clean wz-ZnO(10-10) surface, surface Zn atom (bonded to 3 O, and to Cl of the adsorbate; 0.1 Å below the adsorbate-free surface's top heavy atom) beside the adsorbed product of the step TiCl3* → TiCl2* + Cl* (earlier: TiCl4 dissociates at its bond to Cl), coverage 0.75 × 10¹⁴ cm⁻² by r2SCAN on r2SCAN+rVV10 geometries (remark: the product may have lower forms) -> Bader atomic charge q(Zn) in the electronic ground state 1.26 e, Q_Bader of Zn (final state, incl. core-hole charge) 1.82 e
Si₄O₅N₂ in non-crystalline form, reaction Si-O + H2 → Si-H + H-O of one molecule with one Si-O bond, for one representative 1.63 Å Si–O bond, attacked Si coordinated by 2 O and 2 N, leaving O by 2 Si, Si–O–Si angle 152° by rev-vdW-DF2 on r2SCAN+rVV10 geometries (remark: barely checked against measurements; a learned potential made the glass; probably about 0.2 eV too low, to judge by coupled cluster on molecules; the highest of 2 saddles) -> transition-state energy relative to the gas-phase molecule and pristine glass 2.70 eV, energy barrier relative to the most stable pre-reaction complex at the bond 2.86 eV
H-covered Ge(110) with one adatom bound to each topmost Ge, etch step (*Ge)(*GeH)2Ge• + CH3Cl(g) → (*Ge)(*GeH)2GeCl + CH3(g) (the dangling bond taking Cl from CH3Cl), A_cell = 1.36 nm² by HSE06-D3(BJ)//r2SCAN+rVV10 (remark: its k-points omit Γ, so the gap may be too wide) -> calculated E_g of the thin slab before reaction, surface states included 1.14 eV, slab HOMO energy vs. vacuum before the reaction step -5.04 eV, vacuum-referenced lowest unoccupied eigenvalue of the slab prior to the step -3.90 eV, calculated band gap of the thin slab at the transition state, including surface states 1.38 eV, calculated E_LUMO − E_HOMO of the reacted thin slab (surface states counted, any gas product removed) 2.47 eV, highest occupied energy level of the slab relative to vacuum after the reaction step and removal of any gaseous product -5.38 eV
ordered Ga₀.₂₅Al₀.₇₅P in P-43m, No. 215, Co substitutional on Ga, ordered alloy by HSE -> nearest-neighbour distance d_NN of Co (neighbour: P), charge +1 2.31 Å, off-centre displacement of the Co atom at charge +1 0.02 Å, nearest-neighbour distance d_NN of Co (neighbour: P), charge 0 2.33 Å, off-centre displacement of the Co atom at charge 0 0.00 Å, nearest-neighbour distance d_NN of Co (neighbour: P), charge -1 2.35 Å, off-centre displacement of the Co atom at charge -1 0.00 Å
Si-Si bond cleavage in SiF₃-Si(OH)₃ (a cluster model of silicon) by HF in aqueous solution, associative pathway, 3 additional explicit waters, etchant concentration 1 mol/L by ωB97M-V/C-PCM//B3LYP-D4 (remark: this method missed its lab check) -> G(reactant complex) − G(separated reactants) at 25 °C 22.3 kJ/mol, Gibbs energy of the first transition state relative to the separated reactants (Si-F forms, Si-O forms and H transfer, 25 °C) 53.8 kJ/mol, Gibbs energy change from the separated reactants to the first intermediate (adduct) at 25 °C 32.7 kJ/mol, ΔG(TS2) vs. separated reactants (Si-Si breaks, H transfer, 25 °C) 85.8 kJ/mol, relative Gibbs energy ΔG of INT2 (bond cleaved, incoming group bound to the central atom, 25 °C, separated reactants as zero) 69.4 kJ/mol, ΔG_PC relative to isolated reactants (T = 25 °C) -111.7 kJ/mol
Al(iPr-amd)Cl₂ adsorbed at the Al-terminated Ni₂Al₃(10-11) surface, iPr-amd: N,N'-diisopropylacetamidinate by optB88-vdW//rev-vdW-DF2 (remark: the same calculation in rev-vdW-DF2 missed its lab check; some starts fell apart, so it may be short-lived) -> binding energy to the surface (negative if bound) -1.90 eV, ΔE_form, energy zero set by solid Al and CH₄, NH₃, HCl and H₂ gases 0.74 eV
4H-silicon carbide, Mg-B pair (Mg_Si–B_Si), Si_k–Si_k site pair, M(q = -1) = 2 μ_B, M(q = -2) = 1 μ_B by r²SCAN (remark: the spin is unsure; such barriers missed their lab check, and real ones can be far lower) -> Marcus barrier for hole capture in charge state -2 0.31 eV
tetragonal-phase Hf₀.₅Zr₀.₅O₂ (P42/nmc) with substitutional nitrogen on 3.12% of the anion sublattice and 1.56% of oxygen sites left empty as compensating vacancies, -2% biaxial strain relative to the polar phase's (001) plane, lowest-energy orientation for this phase, one Hf₁₆Zr₁₆O₆₁N₂ SQS cell by r2SCAN+rVV10 -> V per cation 32.57 Å³, (σ_xx + σ_yy)/2 with z along the plane normal, tensile positive -8.1 GPa